{"compound": "monoclinic Li2InRhO4", "space_group": "No. 10", "method": "HSE06", "electron effective mass [mₑ]": 0.90}
{"compound": "hexagonal YAgAs", "space_group": "No. 187", "method": "PET-OMat-S (machine-learned potential)", "volume [Å^3/atom]": 21.7}
{"compound": "MgIrZn", "space_group": "I4mm", "method": "HSE06", "calculated band-gap energy [eV]": 0.00}
{"compound": "trigonal Ba2PbS3", "space_group": "No. 164", "method": "PET-OMat-S (machine-learned potential)", "C44 [GPa]": 33.23, "VRH Poisson's ratio": 0.268, "longitudinal sound velocity v_l (polycrystalline) [km s⁻¹]": 3.861, "transverse sound velocity v_t of the polycrystalline aggregate [km s⁻¹]": 2.175, "Θ_D (elastic) [K]": 228.3}
{"compound": "Ba6S5Te", "space_group": "C2/m", "method": "r²SCAN", "lowest optical phonon frequency at Γ (imaginary shown as negative) [1/cm]": 61.86}
{"compound": "As2SSe2", "space_group": "R-3m", "system": "+1.5% biaxial strain in the (0001) plane", "method": "vdW-DF-cx", "remark": "without LO-TO splitting", "ω_max(Γ) [1/cm]": 254}
{"compound": "Au5Ni", "space_group": "P4/mmm", "method": "PET-OMat-S (machine-learned potential)", "formation energy [eV/atom]": 0.02}
{"compound": "trigonal HfSSe", "space_group": "No. 156", "system": "biaxially strained by +2% in the (0001) plane", "method": "r2SCAN+D3(BJ)", "lowest optical phonon frequency at Γ (imaginary shown as negative) [1/cm]": 14.24}
{"compound": "rhombohedral In4Al3As2Sb5", "space_group": "No. 160", "method": "PBEsol", "remark": "without LO-TO splitting", "ω_max(Γ) [1/cm]": 343}
{"compound": "rhombohedral Na2Li2BaP2", "space_group": "No. 166", "method": "r²SCAN", "calculated band-gap energy [eV]": 1.28}
{"compound": "rhombohedral Sr2AsCl", "space_group": "No. 166", "method": "HSE06", "formation energy [eV/atom]": -1.83}
{"compound": "trigonal CsNa2I3", "space_group": "No. 164", "method": "PET-OMAD-S (machine-learned potential)", "G_VRH [GPa]": 6.13, "aggregate Young's modulus Y (VRH) [GPa]": 15.90, "C11 [GPa]": 18.94, "C12 [GPa]": 7.92, "C13 [GPa]": 10.82, "C33 [GPa]": 21.75}
{"compound": "cubic Li12BiSb3", "space_group": "No. 221", "method": "PBEsol", "bulk modulus K [GPa]": 33}
{"compound": "hcp argon", "system": "under an applied pressure of 2 GPa", "method": "HSE06+D3", "remark": "doubtful: two programs disagree under rVV10; without LO-TO splitting", "ω_max(Γ) [1/cm]": 116}
{"compound": "rhombohedral SrAg4Sb2", "space_group": "No. 166", "method": "HSE06", "calculated band-gap energy [eV]": 0.00}
{"compound": "Zn2SiO4", "space_group": "Pbam", "method": "PBEsol", "bulk modulus K [GPa]": 185}
{"compound": "rhombohedral Ta4Cr", "space_group": "No. 166", "method": "r²SCAN", "remark": "without LO-TO splitting", "ω_max(Γ) [1/cm]": 227}
{"compound": "monoclinic Ca2ZrTiO6", "space_group": "No. 12", "method": "PBEsol", "electron effective mass [mₑ]": 0.80}
{"compound": "FeMn3B2", "space_group": "Fmm2", "method": "r²SCAN", "volume [Å^3/atom]": 8.5}
{"compound": "NbWSi2C4", "space_group": "P3m1", "method": "SG4", "average DOS within approximately ±0.2 eV of the Fermi level [states/eV per atom]": 0.336}
{"compound": "orthorhombic Sc3Bi2Se", "space_group": "No. 71", "method": "PET-OMAD-S (machine-learned potential)", "bulk modulus K [GPa]": 69}
{"compound": "chalcopyrite AuInTe2", "method": "PBEsol", "bulk modulus K [GPa]": 50}
{"compound": "tetragonal La2PSe", "space_group": "No. 123", "method": "r²SCAN", "volume [Å^3/atom]": 28.1}
{"compound": "Ag2InGaS4", "space_group": "I-42m", "method": "PBEsol", "formation energy [eV/atom]": -0.47}